Calculated properties

| Compound | Case | Functional | Remark | Result |
|---|---|---|---|---|
| bare TiN(100) slab | reaction [C2H3O2]* + Ru(tmm)(CO)3 → [C2H3O2]Ru(tmm)(CO)2* + CO (Ru(tmm)(CO)3 = tricarbonyl(trimethylenemethane)ruthenium) at a full inhibitor layer of acetic acid (bound by AcOH → C2H3O2* + ½ H2; 5.6 per nm²), less one molecule per cell,, surface cell area 1.78 nm², p = 10 Pa | transition-state theory on optB88-vdW//r²SCAN+rVV10 | not checked against measurements; an upper limit; from a constrained structure, not a true saddle; other bonds change too; the true top may be higher; with estimated vibrations | Arrhenius E_a of the reaction from the adsorbed state at 250 °C 2.09 eV; log10(k/s⁻¹) from the adsorbed state at 250 °C -7.0; log10 of the reactive uptake coefficient at 250 °C -13.6 |
| clean Ru(0001) | reaction MeSH → SMe* + H* (by S-H scission; MeSH = methanethiol), surface cell area 1.01 nm², p = 10 Pa | transition-state theory on optB88-vdW//r²SCAN+rVV10 | r2SCAN+rVV10 missed its lab check on sticking probabilities | Arrhenius E_a of the reaction from the adsorbed state at 250 °C 0.18 eV; log10(k/s⁻¹) from the adsorbed state at 250 °C 10.8; log10 of the reverse rate constant in s⁻¹ at 250 °C -1.9; log10 of the reactive uptake coefficient at 250 °C 0.0 |
| amorphous SiO2 with 4.1 OH per 100 Å² of surface | reaction O-H* + Ru(tmm)(CO)3 → O-Ru(CO)3(tmm·H)* (Ru(tmm)(CO)3 = tricarbonyl(trimethylenemethane)ruthenium) at a full inhibitor layer of 2,2,6,6-tetramethyl-3,5-heptanedione (enol) (bound by Hthd + OH* → C11H19O2* + H2O; 1.4 per nm²), surface cell area 1.45 nm², p = 10 Pa | transition-state theory on r²SCAN+rVV10 | not checked against measurements; an unconfirmed saddle; one patch of a glass that a learned potential made; the reference layer relaxed to a lower form; the slab has a lower form; with estimated vibrations | Arrhenius E_a of the reaction from the adsorbed state at 250 °C 1.97 eV; log10 of the attempt frequency for reaction from the adsorbed state in s⁻¹ at 250 °C 11.9; log10(k/s⁻¹) from the adsorbed state at 250 °C -7.0; log10 of the reverse rate constant in s⁻¹ at 250 °C 4.5; log10 of the forward turnover frequency in s⁻¹ at 250 °C, neglecting the reverse reaction -16.2 |
| amorphous TiO2 with 4.1 OH per nm² | reaction O-H* + RuCpEt(CO)2 → O-Ru(C5H5)(CO)2* + C2H6 (RuCpEt(CO)2 = dicarbonyl(cyclopentadienyl)(ethyl)ruthenium), 1.46 nm² cell, gas at 10 Pa | transition-state theory on HSE06-D3(BJ)//r²SCAN+rVV10 | r2SCAN+rVV10 missed its lab check on sticking probabilities; one patch of a glass that a learned potential made | Arrhenius E_a of the reaction from the adsorbed state at 250 °C 1.03 eV; log10(k/s⁻¹) from the adsorbed state at 250 °C 2.6; log10 of the reverse rate constant in s⁻¹ at 250 °C -2.7; log10 of the reactive uptake coefficient at 250 °C -5.1 |
| amorphous Al2O3 with 7.2 OH per 100 Å² of surface | reaction C2H5S* + H2 → EtSH + H* at a full inhibitor layer of ethanethiol (bound by EtSH + OH* → C2H5S* + H2O; 4.5 per nm²), surface cell area 1.11 nm², p = 10 Pa | transition-state theory on rev-vdW-DF2//r²SCAN+rVV10 | r2SCAN+rVV10 missed its lab check on layers' densities and losses; an approximate top, which may be no true saddle; one patch of a glass that a learned potential made; the slab has a lower form | Arrhenius E_a of the reaction from the adsorbed state at 250 °C 1.43 eV; log10(k/s⁻¹) from the adsorbed state at 250 °C -3.9; log10 of the reverse rate constant in s⁻¹ at 250 °C 4.7; log10 of the reactive uptake coefficient at 250 °C -17.0 |
| clean Mo(110) | reaction Mo(MeCp)(CO)2(NO) → O* + C8H7MoNO2* (Mo(MeCp)(CO)2(NO) = dicarbonyl(methylcyclopentadienyl)(nitrosyl)molybdenum) at a full inhibitor layer of butanethiol (bound by BuSH → C4H9S* + ½ H2; 5.9 per nm²), less one molecule per cell,, surface cell area 1.54 nm², p = 10 Pa | transition-state theory on r²SCAN+rVV10 | not checked against measurements; from a constrained structure, not a true saddle; the inhibitors move aside, over an unknown barrier; the rate leaves out the wait in a deeper state, so may be far too fast; the top may be a constrained point on the way into the layer; with estimated vibrations | Arrhenius E_a of the reaction from the adsorbed state at 250 °C 1.07 eV; log10 of the attempt frequency for reaction from the adsorbed state in s⁻¹ at 250 °C 12.1; log10(k/s⁻¹) from the adsorbed state at 250 °C 1.8; log10 of the reverse rate constant in s⁻¹ at 250 °C -35.1; log10 of the reactive uptake coefficient at 250 °C -11.3 |
| amorphous HfO2 with 6.7 OH per 100 Å² of surface | reaction O-[C3H9Si]* + HfCpCl3 → O-Hf(C5H5)Cl2* + [C3H9Si]Cl (HfCpCl3 = trichloro(cyclopentadienyl)hafnium) at a full inhibitor layer of (dimethylamino)trimethylsilane (bound by SiMe3(NMe2) + H* → SiC3H9* + C2H7N; 2.5 per nm²), surface cell area 1.19 nm², p = 10 Pa | transition-state theory on r²SCAN+rVV10 | not checked against measurements; from a constrained structure, not a true saddle; one patch of a glass that a learned potential made; the products lie above the transition state; with estimated vibrations | Arrhenius E_a of the reaction from the adsorbed state at 250 °C 0.63 eV; log10 of the attempt frequency for reaction from the adsorbed state in s⁻¹ at 250 °C 12.0; log10(k/s⁻¹) from the adsorbed state at 250 °C 5.9; log10 of the reactive uptake coefficient at 250 °C -5.7 |
| amorphous InGaZnO4 with 6.9 OH per 100 Å² of surface | reaction aniline → NHPh* + H* (by N-H scission), surface cell area 1.16 nm², p = 10 Pa | transition-state theory on r²SCAN+rVV10 | this method missed its lab check on sticking probabilities; one patch of a glass that a learned potential made; the slab has a lower form; with estimated vibrations | Arrhenius E_a of the reaction from the adsorbed state at 250 °C 0.54 eV; log10 of the attempt frequency for reaction from the adsorbed state in s⁻¹ at 250 °C 13.3; log10(k/s⁻¹) from the adsorbed state at 250 °C 8.2; log10 of the reverse rate constant in s⁻¹ at 250 °C 7.2; log10 of the forward turnover frequency in s⁻¹ at 250 °C, neglecting the reverse reaction 4.3 |
| amorphous Ta2O5 with 4.7 OH per 100 Å² of surface | reaction OH* + Hacac → acac* + H2O (Hacac = acetylacetone (enol)), surface cell area 1.27 nm², p = 10 Pa | transition-state theory on HSE06-D3(BJ)//r²SCAN+rVV10 | r2SCAN+rVV10 missed its lab check on sticking probabilities; one patch of a glass that a learned potential made; the slab has a lower form | Arrhenius E_a of the reaction from the adsorbed state at 250 °C 0.39 eV; log10(k/s⁻¹) from the adsorbed state at 250 °C 9.0; log10 of the reverse rate constant in s⁻¹ at 250 °C 12.6; log10 of the reactive uptake coefficient at 250 °C 0.0 |
| a-Si3N4 with 4.3 NH2/nm² and 4.3 NH/nm² | reaction N-H* + MoO2Cl2 → N-MoO2Cl* + HCl at a full inhibitor layer of acetylacetone (enol) (bound by Hacac + NH2* → C5H7O2* + NH3; 3.4 per nm²), less one molecule per cell,, surface cell area 1.16 nm², p = 10 Pa | transition-state theory on rev-vdW-DF2//r²SCAN+rVV10 | not checked against measurements; its edge-sharing tetrahedra may be unusually reactive; one patch of a glass that a learned potential made; the slab has a lower form; with estimated vibrations | Arrhenius E_a of the reaction from the adsorbed state at 400 °C 1.19 eV; log10(k/s⁻¹) from the adsorbed state at 400 °C 4.3; log10 of the reverse rate constant in s⁻¹ at 400 °C 11.6; log10 of the reactive uptake coefficient at 400 °C -8.0 |
| hydroxylated monoclinic ZrO2(-111), with 4.5 bridging OH per nm² | reaction O-H* + HfCp2Me2 → O-Hf(C5H5)2Me* + CH4 (HfCp2Me2 = bis(cyclopentadienyl)dimethylhafnium), 1.33 nm² cell, gas at 10 Pa | transition-state theory on ωB97M-V//r²SCAN+rVV10 | r2SCAN+rVV10 missed its lab check on sticking probabilities; includes a rearrangement of the surface | Arrhenius E_a of the reaction from the adsorbed state at 250 °C 0.46 eV; log10(k/s⁻¹) from the adsorbed state at 250 °C 7.5 |
| Cu2O(100) with bridging OH at an areal density of 5.6/nm², standing in for copper's native oxide | reaction [C2H5O]* + HfCl4 → Cl* + [C2H5O]HfCl3 at a full inhibitor layer of ethanol (bound by EtOH + OH* → C2H5O* + H2O; 5.6 per nm²), surface cell area 1.43 nm², p = 10 Pa | transition-state theory on rev-vdW-DF2//r²SCAN+rVV10 | not checked against measurements; a higher saddle may lie on the way; an unconfirmed saddle; with estimated vibrations | Arrhenius E_a of the reaction from the adsorbed state at 250 °C 0.97 eV; log10(k/s⁻¹) from the adsorbed state at 250 °C 3.2; log10 of the reactive uptake coefficient at 250 °C -11.5 |